Computed values

According to r2SCAN ΔSCF on r2SCAN+rVV10 geometries, an Al atom (in C4H10AlO; bonded to O and C, and to 3 O of the surface) of reacted AlMe2(OiPr) (split into C4H10AlO (on Al and O) and CH3 (on Al)) on clean α-Al₂O₃(0001) surface (surface concentration Γ = 0.73 nm⁻²) (remark: not checked against measurements; other products may be lower) has an Al 2p3/2 core-level shift relative to Al bonded to O and 2 C in gas-phase AlMe2(OiPr) of 0.57 eV, an initial-state part of the Al 2p3/2 shift (relative to Al bonded to O and 2 C in gaseous AlMe2(OiPr)) of 1.77 eV and a final-state (screening) part of the Al 2p3/2 shift (relative to Al bonded to O and 2 C in gaseous AlMe2(OiPr)) of -1.20 eV.